DFT-LDA predicts that hexagonal yttrium indium gallium oxide (Y2InGaO6) (No. 187) (pressurized to 16 GPa) has a calculated direct band gap of 3.126 eV.

HSE06 hybrid DFT predicts that wurtzite CdS (No. 186) has a calculated direct band gap of 2.137 eV. Experimentally, it has a band gap of 2.4 eV (295 K).